Cs$_2$YReN$_4$ (cesium yttrium rhenium nitride) in P2$_1$/m
functional: r2SCAN
heat of formation: -0.89 eV atom⁻¹

MnGe$_2$O$_6$ in Pnnm
functional: r2SCAN
heat of formation: -1.88 eV atom⁻¹

ZnGeS2 in P3m1
functional: r2SCAN
heat of formation: -0.52 eV atom⁻¹

BaCdSiO$_4$ in Ama2
functional: r2SCAN
heat of formation: -2.63 eV atom⁻¹